{"formula": "thermal ALD of Ir on Ir(100) from Ir(EtCp)(cod), then H2O", "case": "doses: 10 Pa for 2 s then 100 Pa for 10 s, with 5 s purges, cod: 1,5-cyclooctadiene", "xc": "a mean-field microkinetic model on r2SCAN+rVV10//rev-vdW-DF2 (worse than guessing on published processes)", "remark": "this model missed its lab check; the model has no sink for the precursor's carbon, so any that stays limits growth; self-limited growth", "net Ir growth per cycle (400 °C) [atoms/nm²]": 1.4}